DFT results

We ran PBEsol+DMFT on ZrCo₆P₄ (P-6m2) and found that its largest long-lived d-shell local moment in the paramagnetic state is 0.181 Bohr magnetons, its largest equal-time local magnetic moment of any d shell is 1.378 Bohr magnetons and its quasi-particle mass in units of the bare band mass is 1.377.
We ran PBEsol+DMFT on Ca₂CoNi₃ (C2/m) (under uniaxial strain of +1.2% in the [010] direction) and found that its largest long-lived d-shell local moment in the paramagnetic state is 0.664 Bohr magnetons, its largest equal-time local magnetic moment of any d shell is 1.455 Bohr magnetons and its quasi-particle mass in units of the bare band mass is 1.911.
When Mn₃Ir₄ (I4/mmm) is calculated with PBEsol+DMFT, the largest long-lived d-shell local moment in the paramagnetic state is 0.977 Bohr magnetons, the largest equal-time local magnetic moment of any d shell is 2.304 Bohr magnetons and the quasi-particle mass in units of the bare band mass is 1.810.
We ran PBEsol+DMFT on VPt₄Si₅ (P3m1) and found that its largest long-lived d-shell local moment in the paramagnetic state is 0.469 Bohr magnetons, its largest equal-time local magnetic moment of any d shell is 1.958 Bohr magnetons and its quasi-particle mass in units of the bare band mass is 1.205.
We ran PBEsol+DMFT on D019 Fe₃Ge (P6₃/mmc) ((0001)-plane biaxial strain: -3.6%) and found that its largest long-lived d-shell local moment in the paramagnetic state is 1.159 Bohr magnetons, its largest equal-time local magnetic moment of any d shell is 2.027 Bohr magnetons and its quasi-particle mass in units of the bare band mass is 2.941.
When Rb₂TiCl₅ (P4/mmm) is calculated with PBEsol+DMFT, the largest long-lived d-shell local moment in the paramagnetic state is 0.987 Bohr magnetons and the largest equal-time local magnetic moment of any d shell is 1.397 Bohr magnetons.
We ran PBEsol+DMFT on FeRh₂Ga (P4/mmm) and found that its largest long-lived d-shell local moment in the paramagnetic state is 2.969 Bohr magnetons and its largest equal-time local magnetic moment of any d shell is 3.099 Bohr magnetons.
When Co₂Rh₃NiAl₆ (Pm) is calculated with PBEsol+DMFT, the largest long-lived d-shell local moment in the paramagnetic state is 0.260 Bohr magnetons, the largest equal-time local magnetic moment of any d shell is 1.350 Bohr magnetons and the quasi-particle mass in units of the bare band mass is 1.301.
We ran PBEsol+DMFT on CoPt₃Al₁₂ (P4/mmm) and found that its largest long-lived d-shell local moment in the paramagnetic state is 0.175 Bohr magnetons, its largest equal-time local magnetic moment of any d shell is 1.376 Bohr magnetons and its quasi-particle mass in units of the bare band mass is 1.070.
We ran PBEsol+DMFT on CoRuAs (F-43m) and found that its largest long-lived d-shell local moment in the paramagnetic state is 0.370 Bohr magnetons, its largest equal-time local magnetic moment of any d shell is 1.487 Bohr magnetons and its quasi-particle mass in units of the bare band mass is 1.488.
We ran PBEsol+DMFT on wolframite NiWO₄ ((010)-plane biaxial strain: -2%) and found that its largest long-lived d-shell local moment in the paramagnetic state is 1.823 Bohr magnetons and its largest equal-time local magnetic moment of any d shell is 1.877 Bohr magnetons.
When Mn₂Li₃Au₃ (Pmmm) is calculated with PBEsol+DMFT (remark: not the ground state), the largest long-lived d-shell local moment in the paramagnetic state is 3.733 Bohr magnetons and the largest equal-time local magnetic moment of any d shell is 3.822 Bohr magnetons.